Computed values

Ba₃Nb₂VO₉ (P3̄m1)
functional: r2SCAN+U shifted to the HSE06 gap
calculated onset above band gap: 0.40 eV
onset of direct absorption at 10 per μm: 1.91 eV
direct absorption at 589 nm: 56 per μm
efficiency of an ideal solar cell 0.5 μm thick by direct absorption: 20.1 %

K₂LiAgSe₂ (Ibam)
functional: r2SCAN+rVV10 shifted to the HSE06 gap
calculated onset above band gap: 0.13 eV
onset of direct absorption at 10 per μm: 3.50 eV
direct absorption at 589 nm: 0.00 per μm
efficiency of an ideal solar cell 0.5 μm thick by direct absorption: 13.2 %

SrGa2Ge2 (P-3m1)
functional: DFT (r2SCAN)
mean Bader charge (Sr): 1.38 e
mean Bader charge (Ga): 0.30 e
mean Bader charge (Ge): -0.99 e

Sr₂GaSnAs (P2₁/m)
functional: r2SCAN+rVV10
mean Bader basin volume (Sr): 21.6 Å³
mean Bader basin volume (Ga): 25.7 Å³
mean Bader basin volume (Sn): 48.7 Å³
mean Bader basin volume (As): 38.2 Å³

Ca₃Pt₄Al₇ (C2/m)
functional: DFT (r2SCAN)
electrons per atom (filled shells, Pt 5d): 9.2
band centre from the Fermi level (filled shells, Pt 5d): -3.90 eV
electrons per atom (filled shells, Al 3p): 2.3
band centre from the Fermi level (filled shells, Al 3p): -3.39 eV

Pd₈PtAu₃ (P1̄)
functional: DFT (r2SCAN)
volume: 15.6 Å³ per atom

Li3AgCl4 (Pmn21)
functional: DFT (r2SCAN)
mean Bader basin volume (Li): 3.6 Å³
mean Bader basin volume (Ag): 23.8 Å³
mean Bader basin volume (Cl): 34.9 Å³

LiBiW₂O₈ (P2/c)
functional: DFT (r2SCAN)
r2SCAN gap without the coupling: 2.60 eV

Rh₅IrGa₆ (Immm)
functional: DFT (r2SCAN)
plasma frequency: 4.83 eV
rms Fermi velocity: 5.86 ×10⁵ m/s
resistivity times mean free path: 15.3 ×10⁻¹⁶ Ω m²
lowest plasma frequency: 4.82 eV
highest plasma frequency: 4.85 eV
resistivity times mean free path along best axis: 14.6 ×10⁻¹⁶ Ω m²

ThPtAl₄Ge₂ (R3̄m)
functional: DFT (r2SCAN)
interband ε2 (3 eV): 13
interband ε2 (5 eV): 11

Cs₂KLuCl₆ (Fm3̄m)
functional: r2SCAN+rVV10
highest NQR line (Cl): 2.88 MHz

Nb4Ru5Al (P4/mmm)
functional: DFT (r2SCAN)
reflectance (450 nm): 58 %
reflectance (550 nm): 58 %
reflectance (633 nm): 54 %
reflectance (650 nm): 54 %

TiZn₇ (R3̄m)
functional: DFT (r2SCAN)
plasma frequency: 4.11 eV
rms Fermi velocity: 4.77 ×10⁵ m/s
resistivity times mean free path: 15.5 ×10⁻¹⁶ Ω m²
lowest plasma frequency: 3.41 eV
highest plasma frequency: 4.42 eV
resistivity times mean free path along best axis: 13.6 ×10⁻¹⁶ Ω m²

C₁₆H₁₄Cl₂Cu₂N₂O₂ (P2₁/c)
functional: r2SCAN+rVV10 shifted to the HSE06 gap
onset of direct absorption at 1 per μm: 2.80 eV
calculated onset above band gap: 0.00 eV
onset of direct absorption at 10 per μm: 2.97 eV
direct absorption at 589 nm: 0.00 per μm
efficiency of an ideal solar cell 0.5 μm thick by direct absorption: 7.1 %

CsCr₃S₃ (P6₃/m)
functional: r2SCAN with spin–orbit coupling
magnetic anisotropy constant: -0.28 MJ/m³
magnetic anisotropy energy: -0.095 meV per magnetic atom

In4Sb3As (P-43m)
functional: r2SCAN+rVV10
bulk modulus: 49 GPa